Relaxed structures from a DFT study of SiH3SiH2SiH2 adsorbed on Ni/Si-terminated NiSi(111) precovered with 2.6 PF3 per nm²

They can include metastable forms and reference structures, such as a clean host or a free molecule. Learned potentials proposed many of the starting structures, and made any amorphous part.

A slab (F9H7Ni42P3Si51), relaxed in rev-vdW-DF2 with the first 51 atoms held:
112
Lattice="12.2077 0 0 -3.6401 9.4845 0 0 0 27.5" pbc="T T F"
Si 10.925 0.632 6
Si 5.643 3.794 6
Si 0.36 6.955 6
Ni 10.224 2.833 6.214
Ni 4.942 5.995 6.214
Ni -0.341 9.156 6.214
Si 5.426 0.475 6.349
Si 0.144 3.637 6.349
Si 7.069 6.798 6.349
Si 1.746 1.488 6.425
Si 8.671 4.65 6.425
Si 3.389 7.811 6.425
Ni 3.874 2.291 6.56
Ni -1.409 5.453 6.56
Ni 5.516 8.614 6.56
Si 8.455 1.331 6.774
Si 3.172 4.492 6.774
Si -2.11 7.654 6.774
Ni 6.365 2.25 7.511
Ni 1.083 5.412 7.511
Ni 8.008 8.573 7.511
Ni -0.119 1.743 7.78
Ni 6.806 4.905 7.78
Ni 1.523 8.066 7.78
Si 9.998 2.662 8.517
Si 4.716 5.824 8.517
Si -0.567 8.985 8.517
Ni 2.372 1.702 8.731
Ni 9.297 4.863 8.731
Ni 4.015 8.025 8.731
Si 6.102 0.357 8.942
Si 4.499 2.505 8.866
Si 0.82 3.518 8.942
Si -0.783 5.667 8.866
Si 7.745 6.68 8.942
Si 6.142 8.828 8.866
Ni 8.229 1.16 9.077
Ni 2.947 4.321 9.077
Ni -2.336 7.483 9.077
Si 0.603 0.2 9.291
Si 7.528 3.361 9.291
Si 2.246 6.522 9.291
Ni 10.721 1.119 10.028
Ni 5.438 4.28 10.028
Ni 0.156 7.441 10.028
Ni 4.236 0.612 10.296
Ni -1.046 3.773 10.296
Ni 5.879 6.934 10.296
Si 2.147 1.531 11.033
Si 9.072 4.692 11.033
Si 3.789 7.854 11.033
Ni 6.733 0.564 11.211
Ni 1.433 3.742 11.221
Ni 8.344 6.875 11.249
Si 8.867 1.399 11.41
Si 5.183 2.375 11.438
Si 3.585 4.532 11.374
Si -0.124 5.556 11.416
Si -1.711 7.662 11.405
Si 6.794 8.711 11.425
Ni 7.291 3.174 11.536
Ni 2.027 6.327 11.563
Ni -3.252 9.472 11.555
Si -0.287 2.213 11.861
Si 6.579 5.382 11.872
Si 1.347 8.55 11.857
Ni -0.748 9.451 12.549
Ni 4.5 6.322 12.578
Ni 9.734 3.14 12.651
Ni 3.3 2.612 12.773
Ni -2.012 5.762 12.823
Ni 4.93 9.025 12.809
Si 6.589 0.364 13.593
Si 1.343 3.5 13.583
Ni 0.453 5.661 13.632
Si 8.173 6.622 13.634
Ni 7.39 8.852 13.623
Ni 5.75 2.576 13.671
Si 7.804 3.518 13.799
Si 4.129 4.393 13.932
Si 2.567 6.395 13.888
Si -2.673 9.377 13.867
Si -1.074 7.514 13.972
Si 9.606 1.224 14.108
Si 4.202 1.031 14.163
Ni -0.309 1.865 14.213
Si -1.066 4.094 14.156
Ni 6.267 5.202 14.245
Si 5.738 7.483 14.248
Ni 1.124 8.245 14.207
H -1.528 4.281 15.882
P 0.387 1.64 16.184
Si 8.855 1.69 16.313
P 5.906 5.403 16.332
P 1.183 8.164 16.303
F 1.954 1.69 16.444
H 8.505 4.942 16.386
H 7.382 1.611 16.566
Si 9.473 3.91 16.844
F 4.464 5.815 16.849
F 0.078 0.341 17.031
F 1.163 6.74 16.99
F 2.433 8.754 17.07
F 6.067 4.117 17.249
F 6.726 6.408 17.243
F 0.056 8.829 17.194
H 9.541 0.777 17.29
F 0.034 2.704 17.326
H -0.891 5.562 18.839
Si 10.255 4.524 18.98
H 10.781 3.343 19.717
H 9.087 5.097 19.713

A slab (F9H7Ni42P3Si51), relaxed in rev-vdW-DF2 with the first 51 atoms held:
112
Lattice="12.2077 0 0 -3.6401 9.4845 0 0 0 27.5" pbc="T T F"
Si 10.925 0.632 6
Si 5.643 3.794 6
Si 0.36 6.955 6
Ni 10.224 2.833 6.214
Ni 4.942 5.995 6.214
Ni -0.341 9.156 6.214
Si 5.426 0.475 6.349
Si 0.144 3.637 6.349
Si 7.069 6.798 6.349
Si 1.746 1.488 6.425
Si 8.671 4.65 6.425
Si 3.389 7.811 6.425
Ni 3.874 2.291 6.56
Ni -1.409 5.453 6.56
Ni 5.516 8.614 6.56
Si 8.455 1.331 6.774
Si 3.172 4.492 6.774
Si -2.11 7.654 6.774
Ni 6.365 2.25 7.511
Ni 1.083 5.412 7.511
Ni 8.008 8.573 7.511
Ni -0.119 1.743 7.78
Ni 6.806 4.905 7.78
Ni 1.523 8.066 7.78
Si 9.998 2.662 8.517
Si 4.716 5.824 8.517
Si -0.567 8.985 8.517
Ni 2.372 1.702 8.731
Ni 9.297 4.863 8.731
Ni 4.015 8.025 8.731
Si 6.102 0.357 8.942
Si 4.499 2.505 8.866
Si 0.82 3.518 8.942
Si -0.783 5.667 8.866
Si 7.745 6.68 8.942
Si 6.142 8.828 8.866
Ni 8.229 1.16 9.077
Ni 2.947 4.321 9.077
Ni -2.336 7.483 9.077
Si 0.603 0.2 9.291
Si 7.528 3.361 9.291
Si 2.246 6.522 9.291
Ni 10.721 1.119 10.028
Ni 5.438 4.28 10.028
Ni 0.156 7.441 10.028
Ni 4.236 0.612 10.296
Ni -1.046 3.773 10.296
Ni 5.879 6.934 10.296
Si 2.147 1.531 11.033
Si 9.072 4.692 11.033
Si 3.789 7.854 11.033
Ni 6.713 0.567 11.244
Ni 8.357 6.881 11.236
Ni 1.421 3.723 11.273
Si 8.864 1.376 11.405
Si 5.162 2.388 11.417
Si 3.581 4.531 11.4
Si -0.118 5.558 11.411
Si -1.705 7.702 11.378
Si 6.802 8.71 11.431
Ni 7.305 3.173 11.565
Ni 2.027 6.311 11.565
Ni -3.256 9.478 11.555
Si 1.329 8.539 11.847
Si -0.321 2.202 11.875
Si 6.601 5.386 11.868
Ni 2.874 0.007 12.565
Ni 9.775 3.15 12.596
Ni 4.506 6.324 12.588
Ni 3.275 2.64 12.815
Ni -2.005 5.797 12.781
Ni 4.91 8.968 12.806
Si 6.531 0.332 13.613
Ni 5.728 2.55 13.618
Si 1.29 3.478 13.647
Ni 0.463 5.688 13.639
Si 8.218 6.65 13.62
Ni 7.386 8.861 13.635
Si 0.954 0.064 13.864
Si 7.842 3.218 13.908
Si 2.576 6.403 13.917
Si -1.063 7.557 13.889
Si 9.454 1.229 13.999
Si 4.177 4.405 13.961
Ni 1.127 8.235 14.141
Si 4.128 1.073 14.238
Si -1.127 4.197 14.171
Ni 6.393 5.101 14.223
Si 5.803 7.385 14.2
Ni -0.517 1.931 14.265
H 1.027 8.024 15.806
H 4.362 7.763 16.2
Si 4.299 0.029 16.291
P -0.29 1.538 16.315
P 6.346 5.121 16.322
P -1.577 5.007 16.36
F -1.859 6.53 16.633
H 7.098 1.469 16.729
F 11.992 0.04 16.817
F 1.001 2.075 17.061
F 6.877 3.865 17.122
F 4.97 5.234 17.109
F 7.141 6.229 17.133
H -0.582 9.244 17.085
F 9.549 4.402 17.324
F -0.302 4.826 17.26
F 10.85 2.015 17.393
Si 6.253 0.511 17.5
Si 3.769 7.967 17.581
H 2.834 6.839 17.872
H 4.898 7.955 18.559
H 5.933 1.08 18.845

A slab (F9H7Ni42P3Si51), relaxed in rev-vdW-DF2 with the first 51 atoms held:
112
Lattice="12.2077 0 0 -3.6401 9.4845 0 0 0 27.5" pbc="T T F"
Si 10.925 0.632 6
Si 5.643 3.794 6
Si 0.36 6.955 6
Ni 10.224 2.833 6.214
Ni 4.942 5.995 6.214
Ni -0.341 9.156 6.214
Si 5.426 0.475 6.349
Si 0.144 3.637 6.349
Si 7.069 6.798 6.349
Si 1.746 1.488 6.425
Si 8.671 4.65 6.425
Si 3.389 7.811 6.425
Ni 3.874 2.291 6.56
Ni -1.409 5.453 6.56
Ni 5.516 8.614 6.56
Si 8.455 1.331 6.774
Si 3.172 4.492 6.774
Si -2.11 7.654 6.774
Ni 6.365 2.25 7.511
Ni 1.083 5.412 7.511
Ni 8.008 8.573 7.511
Ni -0.119 1.743 7.78
Ni 6.806 4.905 7.78
Ni 1.523 8.066 7.78
Si 9.998 2.662 8.517
Si 4.716 5.824 8.517
Si -0.567 8.985 8.517
Ni 2.372 1.702 8.731
Ni 9.297 4.863 8.731
Ni 4.015 8.025 8.731
Si 6.102 0.357 8.942
Si 4.499 2.505 8.866
Si 0.82 3.518 8.942
Si -0.783 5.667 8.866
Si 7.745 6.68 8.942
Si 6.142 8.828 8.866
Ni 8.229 1.16 9.077
Ni 2.947 4.321 9.077
Ni -2.336 7.483 9.077
Si 0.603 0.2 9.291
Si 7.528 3.361 9.291
Si 2.246 6.522 9.291
Ni 10.721 1.119 10.028
Ni 5.438 4.28 10.028
Ni 0.156 7.441 10.028
Ni 4.236 0.612 10.296
Ni -1.046 3.773 10.296
Ni 5.879 6.934 10.296
Si 2.147 1.531 11.033
Si 9.072 4.692 11.033
Si 3.789 7.854 11.033
Ni 6.728 0.567 11.214
Ni 1.413 3.726 11.25
Ni 8.359 6.879 11.228
Si 8.874 1.403 11.4
Si 5.161 2.379 11.448
Si 3.568 4.532 11.385
Si -0.131 5.547 11.432
Si -1.701 7.692 11.394
Si 6.805 8.707 11.434
Ni -3.256 9.471 11.545
Ni 7.309 3.172 11.576
Ni 2.017 6.326 11.558
Si -0.332 2.204 11.858
Si 6.599 5.384 11.863
Si 1.327 8.552 11.857
Ni 2.877 0.005 12.567
Ni 9.783 3.18 12.644
Ni 4.498 6.319 12.578
Ni 3.241 2.653 12.806
Ni -2.014 5.81 12.794
Ni 4.909 8.977 12.787
Si 6.556 0.377 13.58
Si 1.205 3.513 13.622
Ni 0.418 5.713 13.636
Si 8.203 6.666 13.612
Ni 7.372 8.888 13.641
Ni 5.716 2.569 13.654
Si 0.938 0.082 13.855
Si 7.841 3.284 13.937
Si 2.54 6.388 13.876
Si 9.437 1.254 13.969
Si 4.143 4.407 13.954
Si -1.097 7.574 13.967
Si 4.128 1.086 14.235
Ni -0.538 1.948 14.202
Ni 6.347 5.124 14.205
Si 5.794 7.411 14.207
Ni 1.129 8.286 14.204
Si -1.225 4.265 14.377
H -2.018 6.582 16.243
P -0.466 1.677 16.286
P 6.163 5.197 16.299
P 1.351 8.431 16.301
Si -1.415 5.234 16.56
F 5.94 0.066 16.89
F 0.032 0.288 16.854
H 0.009 5.513 16.937
F 4.864 5.772 16.998
F 6.236 3.839 17.101
F 7.226 6.014 17.142
F 1.98 7.211 17.084
F 10.427 1.768 17.167
F 0.469 2.6 17.17
F 0.108 8.673 17.248
H 8.543 3.787 18.441
Si 9.838 4.512 18.59
H 8.727 7.471 19.074
H 10.809 3.622 19.295
Si 9.612 6.514 19.801
H -1.243 7.13 19.946
H 9.049 6.266 21.162

A slab (F9H7Ni42P3Si51), relaxed in rev-vdW-DF2 with the first 51 atoms held:
112
Lattice="12.2077 0 0 -3.6401 9.4845 0 0 0 27.5" pbc="T T F"
Si 10.925 0.632 6
Si 5.643 3.794 6
Si 0.36 6.955 6
Ni 10.224 2.833 6.214
Ni 4.942 5.995 6.214
Ni -0.341 9.156 6.214
Si 5.426 0.475 6.349
Si 0.144 3.637 6.349
Si 7.069 6.798 6.349
Si 1.746 1.488 6.425
Si 8.671 4.65 6.425
Si 3.389 7.811 6.425
Ni 3.874 2.291 6.56
Ni -1.409 5.453 6.56
Ni 5.516 8.614 6.56
Si 8.455 1.331 6.774
Si 3.172 4.492 6.774
Si -2.11 7.654 6.774
Ni 6.365 2.25 7.511
Ni 1.083 5.412 7.511
Ni 8.008 8.573 7.511
Ni -0.119 1.743 7.78
Ni 6.806 4.905 7.78
Ni 1.523 8.066 7.78
Si 9.998 2.662 8.517
Si 4.716 5.824 8.517
Si -0.567 8.985 8.517
Ni 2.372 1.702 8.731
Ni 9.297 4.863 8.731
Ni 4.015 8.025 8.731
Si 6.102 0.357 8.942
Si 4.499 2.505 8.866
Si 0.82 3.518 8.942
Si -0.783 5.667 8.866
Si 7.745 6.68 8.942
Si 6.142 8.828 8.866
Ni 8.229 1.16 9.077
Ni 2.947 4.321 9.077
Ni -2.336 7.483 9.077
Si 0.603 0.2 9.291
Si 7.528 3.361 9.291
Si 2.246 6.522 9.291
Ni 10.721 1.119 10.028
Ni 5.438 4.28 10.028
Ni 0.156 7.441 10.028
Ni 4.236 0.612 10.296
Ni -1.046 3.773 10.296
Ni 5.879 6.934 10.296
Si 2.147 1.531 11.033
Si 9.072 4.692 11.033
Si 3.789 7.854 11.033
Ni 6.733 0.569 11.218
Ni 1.415 3.729 11.244
Ni 8.352 6.875 11.237
Si 8.879 1.401 11.413
Si 5.166 2.38 11.436
Si 3.567 4.532 11.378
Si -0.14 5.551 11.43
Si -1.707 7.695 11.393
Si 6.798 8.706 11.438
Ni -3.268 9.471 11.529
Ni 7.311 3.172 11.571
Ni 2.01 6.324 11.562
Si -0.327 2.205 11.864
Si 6.593 5.379 11.875
Si 1.335 8.554 11.862
Ni 2.875 0.003 12.565
Ni 9.797 3.184 12.632
Ni 4.5 6.316 12.582
Ni 3.252 2.635 12.805
Ni -2.026 5.819 12.798
Ni 4.919 8.982 12.802
Si 6.579 0.367 13.588
Ni 5.735 2.559 13.639
Si 1.217 3.519 13.602
Ni 0.406 5.691 13.641
Si 8.18 6.651 13.627
Ni 7.356 8.887 13.654
Si 0.916 0.05 13.806
Si 7.859 3.283 13.928
Si 4.142 4.394 13.92
Si 2.533 6.358 13.873
Si 9.475 1.272 14.01
Si -1.08 7.569 13.959
Si 4.173 1.054 14.196
Ni -0.489 1.956 14.214
Ni 6.339 5.109 14.238
Si 5.786 7.402 14.234
Ni 1.144 8.269 14.214
Si -1.268 4.285 14.383
P -0.005 1.84 16.267
P 5.947 5.014 16.319
H 8.476 7.476 16.337
P 1.507 8.226 16.294
Si 10.195 4.748 16.597
H -1.372 7.805 16.644
F 0.848 0.592 16.754
F 2.986 8.523 16.773
F 0.95 2.934 16.896
F 4.557 5.523 16.889
F 5.938 3.582 16.986
H 9.052 3.842 16.953
F 1.288 6.875 17.083
Si -2.539 6.973 17.082
F 0.777 9.192 17.314
F 11.117 1.755 17.414
F 6.851 5.732 17.404
H -0.905 4.443 17.553
Si -2.78 7.252 19.403
H -3.198 8.652 19.712
H 8.409 6.304 19.94
H -1.465 6.977 20.055
